1. bare Cu(111), Cl atom (bonded to 3 Cu of the surface; one of 2 alike) of the adsorbed product of the step MoCl4* → MoCl3* + Cl* (earlier: MoCl5 dissociates at its bond to Cl), coverage 1.14 per nm²: r2SCAN+rVV10 (remark: the product may have lower forms) min. Cl-Cu bond length (to surface) 2.36 Å, Cl-Cu bond length to surface (max) 2.37 Å, z − z(top heavy atom of the adsorbate-free surface) 1.9 Å